First-principles data

[DLPNO-CCSD(T)/CBS//B3LYP-D4 plus ωB97M-V/SMD solvation] wet-chemical Ge-H bond oxidation by aqueous H2O2 in a GeH(SiH3)F-H cluster representing SiGe, 3 further explicit waters, etchant at 1 mol/L, a second alternative to the lowest path found, multistep oxidation (remark: this method missed its lab check; rough, as a constrained structure stands in for a saddle; a closed shell was kept, though an open one is lower; ωB97M-V's barriers for Ge and SiGe are far above those from measured etch rates): Gibbs energy barrier at 25 °C (largest rise from the reactants or any minimum reached first) = 141.3 kJ/mol
[r2SCAN+rVV10] a free-standing (001) film of 6 cation layers cut from polar orthorhombic (Pca21) Hf0.5Zr0.5O2, polar axis c, Hf and Zr in alternate planes, with 2 H2O taken up on each face and 1 × (H⁺ taken off on the positive face and H⁺ added on the negative face) per 26 Å² cell (remark: not checked against measurements): change from the bulk in the spacing between cation layers 1 and 2 (counted from the polarization's positive face) = -0.3 %, change from the bulk in the spacing between cation layers 2 and 3 (counted from the polarization's positive face) = -0.6 %, change from the bulk in the spacing between cation layers 3 and 4 (counted from the polarization's positive face) = -0.3 %, change from the bulk in the spacing between cation layers 4 and 5 (counted from the polarization's positive face) = 0.1 %, change from the bulk in the spacing between cation layers 5 and 6 (counted from the polarization's positive face) = -0.6 %
[ωB97M-V//ωB97X-D3(BJ)] the gas-phase ion-pair formation e⁻ + Sc(NH2) → Sc⁺ + NH2⁻ + e⁻ (remark: not checked against measurements): thermochemical threshold energy at 0 K = 9.38 eV
[transition-state theory on ωB97M-V//r2SCAN+rVV10] methylated a-SiO2 representing SiOCH, with surface densities of 2.8 nm⁻² for Si-CH3 and 1.4 nm⁻² for OH, reaction O-H* + SiMe2(nOct)(NMe2) → O-SiMe2(nOct)* + HNMe2 (SiMe2(nOct)(NMe2) = (dimethylamino)dimethyl(octyl)silane), 2.90 nm² cell, gas at 10 Pa (remark: r2SCAN+rVV10 missed its lab check on sticking probabilities; one patch of a glass that a learned potential made; the slab may have a lower form): Arrhenius activation energy of the reaction from the adsorbed state (250 °C) = 0.65 eV, log10 of the rate constant of the reaction from the adsorbed state in s⁻¹ (250 °C) = 5.4, log10 of the reverse rate constant in s⁻¹ (250 °C) = -0.8, log10 of the reaction probability per collision (250 °C) = -5.2
[PBEsol on HSE06 geometries] rutile GeO2 in P42/mnm, vacancy of Ge next to a vacancy of O, charge -1, spin 1/2, about Cs symmetry: net spin on all the Ge atoms = -0.02 electrons, net spin on all the O atoms = 1.02 electrons
[LAK on r2SCAN geometries] amorphous InGaZnO4 of low density (4.75 g/cm³), O atom (neighbours Zn at 1.90 Å (which has 4 O), In at 2.03 Å (4 O), In at 2.05 Å (5 O); 2.44 Å from the defect) at an O vacancy (charge +1; the missing O was bonded to 3 In; nearest metals In at 2.2 Å, In at 2.3 Å, In at 3.0 Å, Zn at 3.2 Å and In at 3.7 Å) (remark: not checked against measurements; a learned potential made the glass; this form is never the stable one in HSE06): isotropic ¹⁷O hyperfine coupling = -78.9 MHz, principal ¹⁷O hyperfine value (smallest in size) = -70.6 MHz, principal ¹⁷O hyperfine value (middle in size) = -71.5 MHz, principal ¹⁷O hyperfine value (largest in size) = -94.7 MHz
[transition-state theory on rev-vdW-DF2//r2SCAN+rVV10] non-crystalline TiO2 with 4.1 surface OH groups per square nanometer, reaction O-H* + Ru(EtCp)2 → O-Ru(EtCp)* + EtCpH (Ru(EtCp)2 = bis(ethylcyclopentadienyl)ruthenium) at a full inhibitor layer of acetylacetone (enol) (bound by Hacac + OH* → C5H7O2* + H2O; 2.0 per nm²), 1.46 nm² cell, gas at 10 Pa (remark: not checked against measurements; from a constrained structure, not a true saddle; one patch of a glass that a learned potential made; with estimated vibrations): log10 of the net rate per site in s⁻¹, ignoring competing reactions (150 °C) = -25.8, log10 of the net rate per site in s⁻¹, ignoring competing reactions (250 °C) = -21.2, log10 of the net rate per site in s⁻¹, ignoring competing reactions (350 °C) = -18.0
[r2SCAN+rVV10] initially bare Si0.5Ge0.5(100), with buckled dimers (p(2×2)), after adsorbing 16.3 F per nm², 1.23 nm² cell (remark: a rebuilt layer, which a real surface needn't reach; from a provisional projection; one random arrangement of the alloy): mean ICOHP of the intact back bonds to Ge before the modification (lifted surface Si bonded to 3 F of the added atoms) = -5.33 eV, mean ICOHP of the intact back bonds to Ge after the modification (lifted surface Si bonded to 3 F of the added atoms) = -6.05 eV
[PBEsol on r2SCAN+rVV10 geometries] bulk t-PbZr0.5Ti0.5O3 (P4mm), ordered alloy, stress-free (remark: not checked against measurements): optical permittivity normal to (001) = 6.25
[r2SCAN-D4/SMD//B3LYP-D4] aqueous-phase reaction of H2O with GeF3-GeH3 (Ge cluster model) that breaks the Ge-Ge bond, 3 further explicit waters, in pure water, associative path (remark: this method missed its lab check; ωB97M-V's barriers for Ge and SiGe are far above those from measured etch rates): Gibbs energy barrier at 25 °C (largest rise from the reactants or any minimum reached first) = 165.2 kJ/mol, log10 of the Eyring rate per bond in s⁻¹ (25 °C, in pure water) = -16.1
[RPBE//rev-vdW-DF2] dissociation of adsorbed AlHI2 into adsorbed AlI2 and an adsorbed H atom on Al-terminated γ-TiAl(110) (remark: this method puts whole depositions too far uphill): reaction energy (each species adsorbed separately) = -0.39 eV
[transition-state theory on HSE06-D3(BJ)//r2SCAN+rVV10] a-Si3N4 slab terminated by NH2 (4.3 nm⁻²) and NH (4.3 nm⁻²), 1-hexene adsorbed, 1.16 nm² cell, gas at 10 Pa (remark: not checked against measurements; one patch of a glass that a learned potential made; the slab has a lower form): log10 of the equilibrium fractional coverage by the intact molecule, ignoring reactions (250 °C) = -5.8
[r2SCAN] h-BN-like Al0.75Sc0.25N with 12.5% Hf and 4.17% compensating vacancies on the cation sublattice, constrained to be planar, stress-free, one quasi-random Al28Sc12Hf6N48 cell (remark: not checked against measurements): energy relative to the wurtzite phase = 68.2 meV per formula unit
[CCSD(T)//PBE0-D3(BJ)] gas-phase reaction Sb(NHtBu)3 → Sb(NHtBu)2 + NHtBu (remark: not checked against measurements): bond dissociation enthalpy at 298 K = 261.2 kJ/mol
[RPBE-D3//r2SCAN+rVV10] acetylacetone (enol) adsorbed on Ge(100)-(2×1), with one Cl on each dimer atom, coverage 0.78 per nm², intact (remark: not checked against measurements): adsorption energy (negative if bound) = -0.35 eV
[harmonic transition-state theory on rev-vdW-DF2] reaction SiH4* + Cl* → SiH3* + HCl* on Ni/Si-terminated NiSi(010) (axes b < a < c) (remark: this method missed its lab check on barriers): log10 of the forward rate constant in s⁻¹ (200 °C, per site at unit coverages) = 1.2, log10 of the forward rate constant in s⁻¹ (300 °C, per site at unit coverages) = 3.4, log10 of the forward rate constant in s⁻¹ (400 °C, per site at unit coverages) = 4.9